{"compound": "α-cristobalite SiO2(101) with 4.9 single silanols per nm²", "system": "band of the Si-Cl stretch of Cl bonded to Si (mixed with the skeletal bend at Si bonded to two C, Cl and O; one mode per cell) at the reacting site after the step O-H* + SiMe3Cl → O-SiMe2Cl* + CH4, 1.6 nm² cell", "method": "rev-vdW-DF2", "remark": "the product may have lower forms", "mean bond length ⟨r⟩ of the stretching bonds [angstrom]": 2.127}
{"compound": "am-InGaZnO4", "system": "O atom (bonded to 1 In and 2 Ga; to 2 In and 2 Ga without the defect; 2.21 Å from the defect) at an O vacancy (charge +2; the missing O was bonded to 1 In and 2 Ga; nearest metals Ga at 1.9 Å, Ga at 2.2 Å, In at 2.3 Å, Zn at 2.8 Å and Zn at 2.9 Å)", "method": "DFT-r2SCAN", "remark": "not checked against measurements; a learned potential made the glass; without the cell's charged background, about 0.2 eV higher per unit of positive charge; with the core hole its sign may differ", "initial-state O 1s binding energy relative to the average for oxygen in the defect-free film [eV]": 0.80, "O 1s BE shift (initial state only, same atom, defective minus pristine) [eV]": 0.82}
{"compound": "monoclinic hafnium oxide", "system": "Au-on-Hf substitution, spin-polarized, total moment 1 μB at charge state -2 and 0 μB at charge state -3", "method": "HISS", "remark": "it has rearranged away from the named sites", "ΔQ in the one-dimensional configuration coordinate diagram (-2/-3) [amu^½ Å]": 13.16, "ΔR_max between charge states -2 and -3 [angstrom]": 0.87}